Relaxed structures from a DFT study of interstitial N at the coincidence interface of B20 CoSi(001) with two sheets of graphene

They can include metastable forms and reference structures, such as a clean host or a free molecule. Learned potentials proposed many of the starting structures, and made any amorphous part.

A slab (C60Co48NSi48, net moment 0.9 μB), relaxed in r2SCAN+rVV10 with the first 46 atoms held:
157
Lattice="8.7486 0 0 0 8.7486 0 0 0 31.25" pbc="T T F"
C 6.32 0.431 9.846
C 1.259 0.617 9.844
C 3.593 1.201 9.812
C 2.238 1.596 9.82
C 5.925 1.786 9.84
C 4.571 2.179 9.831
C 1.842 2.95 9.824
C 0.489 3.348 9.842
C 4.177 3.535 9.842
C 2.821 3.928 9.833
C 6.508 4.119 9.832
C 5.155 4.514 9.836
C 0.094 4.702 9.836
C 7.488 5.097 9.831
C 2.426 5.284 9.84
C 1.072 5.679 9.85
C 4.761 5.868 9.831
C 3.407 6.262 9.844
C 7.092 6.451 9.848
C 5.738 6.847 9.833
C 3.01 7.617 9.849
C 5.343 8.201 9.832
C 3.99 8.596 9.825
C 7.677 0.037 9.863
C 8.655 1.013 9.854
C 8.259 2.369 9.861
C 6.903 2.764 9.853
C 0.678 7.034 9.872
C 8.072 7.43 9.881
C 1.655 8.012 9.856
Si 2.715 0.742 13.039
Si 7.088 0.723 13.034
Co 3.533 2.921 13.045
Co 7.903 2.899 13.03
Si 2.714 5.113 13.038
Si 7.092 5.099 13.033
Co 3.523 7.294 13.036
Co 7.903 7.28 13.028
Si 1.336 2.848 13.624
Si 5.713 2.848 13.624
Si 1.334 7.224 13.619
Si 5.711 7.226 13.61
Co 0.5 0.695 13.847
Co 4.873 0.696 13.848
Co 0.499 5.068 13.842
Co 4.876 5.074 13.842
N 3.658 3.012 4.779
C 3.131 2.484 6.039
C 4.184 3.537 6.039
C 3.569 1.133 6.349
C 4.913 0.765 6.39
C 5.903 1.755 6.392
C 1.78 2.922 6.35
C 5.534 3.099 6.352
C 1.412 4.266 6.392
C 3.745 4.888 6.353
C 2.402 5.256 6.393
C 2.589 0.186 6.507
C 1.229 0.583 6.521
C 7.249 1.355 6.52
C 0.833 1.942 6.508
C 6.482 4.079 6.507
C 0.065 4.666 6.518
C 6.085 5.438 6.52
C 4.725 5.835 6.507
C 8.419 6.02 6.55
C 2.002 6.602 6.52
C 6.667 7.772 6.549
C 5.313 8.167 6.517
C 7.644 0.001 6.551
C 8.225 2.336 6.555
C 7.838 3.686 6.554
C 7.059 6.413 6.561
C 0.647 6.998 6.551
C 4.332 7.191 6.553
C 2.982 7.579 6.554
C 0.255 8.357 6.563
Co 7.006 4.149 15.148
Co 7.005 8.523 15.149
Si 3.519 2.003 15.16
Si 7.894 1.999 15.157
Co 2.631 4.155 15.151
Si 3.52 6.379 15.156
Si 7.894 6.375 15.153
Co 2.63 8.528 15.15
Co 1.385 1.938 16.028
Co 5.76 1.937 16.027
Si 0.498 4.178 15.965
Si 4.873 4.178 15.963
Co 1.385 6.312 16.026
Co 5.76 6.311 16.025
Si 0.499 8.551 15.965
Si 4.873 8.551 15.965
Co 3.567 2.86 17.31
Co 7.941 2.858 17.309
Co 3.567 7.233 17.309
Co 7.941 7.232 17.308
Si 2.698 0.629 17.365
Si 7.072 0.628 17.365
Si 2.698 5.004 17.365
Si 7.072 5.003 17.364
Co 0.46 0.677 18.221
Co 4.835 0.677 18.221
Si 1.331 2.814 18.173
Si 5.706 2.814 18.172
Co 0.46 5.052 18.222
Co 4.835 5.052 18.221
Si 1.331 7.189 18.172
Si 5.706 7.188 18.172
Co 2.644 4.133 19.5
Co 7.019 4.133 19.5
Co 2.644 8.508 19.5
Co 7.019 8.507 19.5
Si 3.518 1.995 19.551
Si 7.892 1.995 19.551
Si 3.518 6.369 19.551
Si 7.892 6.369 19.551
Co 1.377 1.948 20.417
Co 5.751 1.948 20.417
Si 0.51 4.183 20.36
Si 4.884 4.183 20.36
Co 1.377 6.322 20.417
Co 5.751 6.322 20.417
Si 0.51 8.557 20.36
Si 4.885 8.557 20.36
Co 3.577 2.873 21.692
Co 7.952 2.873 21.692
Co 3.577 7.247 21.692
Co 7.952 7.247 21.692
Si 2.688 0.635 21.759
Si 7.063 0.635 21.759
Si 2.688 5.009 21.759
Si 7.063 5.009 21.759
Co 0.445 0.658 22.583
Co 4.82 0.658 22.583
Si 1.325 2.809 22.573
Si 5.699 2.809 22.573
Co 0.446 5.033 22.583
Co 4.82 5.033 22.583
Si 1.325 7.183 22.573
Si 5.699 7.183 22.573
Co 2.682 4.104 23.859
Co 7.056 4.104 23.859
Co 2.682 8.478 23.858
Co 7.056 8.478 23.859
Si 3.552 1.961 24.118
Si 7.927 1.961 24.118
Si 3.553 6.336 24.118
Si 7.927 6.336 24.118
Co 1.363 1.9 24.697
Co 5.738 1.9 24.697
Si 0.543 4.104 24.747
Si 4.917 4.104 24.747
Co 1.363 6.274 24.697
Co 5.738 6.274 24.697
Si 0.543 8.479 24.747
Si 4.917 8.479 24.747
